Calculated properties

According to PET-OMat-S (machine-learned potential), Ta2HfN3 in P-6m2 has a minimum optical phonon frequency ω_min at the Γ point (imaginary modes negative) of 57.86 cm⁻¹.
At the r²SCAN+rVV10 level, ReMoO6 in P4/mnc (remark: doubtful: the cells may differ in a second way, such as a distortion that only some of them made, so their differences needn't come from the stated change) shows an average volume per atom of 13 A^3/atom.
At the MACE-MPA-0 (machine-learned potential) level, AuNiZn2 in Fm-3m (remark: without LO-TO splitting) shows a highest Γ-point phonon frequency of 166 cm⁻¹.
According to MACE-MPA-0 (machine-learned potential), RbCuAlN2 in P-4m2 (+1% biaxial strain in the (001) plane) has an E_strain of 1.116 meV per atom and an average in-plane stress (σ_xx + σ_yy)/2 (tensile > 0) of 1.036 GPa.
At the r²SCAN+rVV10 level, L12 Ni3Fe in Pm-3m shows a D(E) averaged from about 0.2 eV below to about 0.2 eV above E_F of 0.585 states/eV per atom, a ⟨v_F⟩ of 3.960 10⁵ m/s, an electron spin polarization in an energy window around E_F of -58.28 % and a highest spin moment of any atom of 3.137 Bohr magnetons. When it is measured, the ordered moment is 2.99 μB (Cu3Au type, for Fe, ordered state).
At the PET-MAD-S 1.6 (machine-learned potential) level, In3Ga2AlSb6 in Cm shows an incompressibility of 45 GPa.
According to DFT (r2SCAN), a two-dimensional (2D) nanosheet of ordered In0.5Ga0.5S (remark: doubtful) has a valence band maximum below the vacuum level of 6.4 eV.
According to DFT-PBE, ordered Cs0.5Rb0.5Cl in P4/mmm (+1% biaxial strain in the (001) plane) has an E_strain of 0.614 meV per atom and an average in-plane stress (σ_xx + σ_yy)/2 (tensile > 0) of 0.377 GPa.